Computed values

Within r²SCAN+rVV10, initially bare amorphous HfO2, after adsorbing 10.0 HF per nm² (1.20 nm² cell) (remark: a rebuilt layer, which a real surface needn't reach; one patch of a glass that a learned potential made) is found to have a shift of the vacuum level from the unmodified surface (against the potential deep in the slab) of 0.07 eV. initially bare β-Si3N4(10-10), after adsorbing 4.5 HF per nm² (1.32 nm² cell) was studied in RPBE//r²SCAN+rVV10 (remark: a rebuilt layer, which a real surface needn't reach), where its shift of the vacuum level from the unmodified surface (against the potential deep in the slab) equals -0.30 eV.